compound & space group & method & energy of formation [eV/atom] \\
\hline
SrPtGe3 & I4mm & GGA-PBEsol & -0.67 \\
Zn3Cd2S3Se2 & #8 & GGA-PBE & -0.71 \\